{"formula": "bare AlN(10-10)", "case": "Ga atom (in C4H10Ga; bonded to 2 C, and to 2 N and Al of the surface) of reacted GaEt3 (split into C4H10Ga (on Al and N) and C2H5 (on Al)), coverage 1.08 per nm²", "xc": "HSE06 ΔSCF on r²SCAN+rVV10 geometries", "remark": "its lab check passed, but had no case like this; its calibration, in a metal, may not carry over; other products may be lower", "core-level Ga 2p3/2 binding energy (from the vacuum level of the adsorbate-free surface, calibrated to one measured line) [eV]": 1122.08}
{"formula": "α-quartz SiO₂(101̄0) bearing 7.6 vicinal Si-OH per nm²", "case": "Ga atom (bonded to 3 C, and to O of the surface) of intact adsorbed GaMe3, areal coverage of 0.76 per square nanometer", "xc": "HSE06 ΔSCF on r²SCAN+rVV10 geometries", "remark": "its lab check passed, but had no case like this; its calibration, in a metal, may not carry over", "core-level Ga 2p3/2 binding energy (from the vacuum level of the adsorbate-free surface, calibrated to one measured line) [eV]": 1122.03}
{"formula": "hydroxylated β-Ga₂O₃(010) surface with 5.8 terminal and 5.8 bridging OH groups per nm²", "case": "surface Ga atom (bonded to 5 O, and to O of the adsorbate; 1.7 Å below the adsorbate-free surface's top heavy atom) beside the adsorbed product of the step O-ZnEt* + H2O → O-Zn(OH)* + C2H6 (earlier: ZnEt2 binds at O-H and loses Et as C2H6), areal coverage of 0.73 per square nanometer", "xc": "r²SCAN ΔSCF on r²SCAN+rVV10 geometries", "remark": "its lab check passed, but had no case like this; its calibration, in a metal, may not carry over; the product may have lower forms", "core-level Ga 2p3/2 binding energy (from the vacuum level of the adsorbate-free surface, calibrated to one measured line) [eV]": 1122.57}
{"formula": "clean (101̄0)-oriented GaN surface", "case": "surface Ga atom (bonded to 3 N, and to W of the adsorbate; 0.1 Å above the adsorbate-free surface's top heavy atom) beside reacted W(CO)6 (split into C6O5W (on Ga and N) and O (on Ga)), areal coverage of 1.01 per square nanometer", "xc": "HSE06 ΔSCF on r²SCAN+rVV10 geometries", "remark": "its lab check passed, but had no case like this; its calibration, in a metal, may not carry over; other products may be lower", "core-level Ga 2p3/2 binding energy (from the vacuum level of the adsorbate-free surface, calibrated to one measured line) [eV]": 1122.24}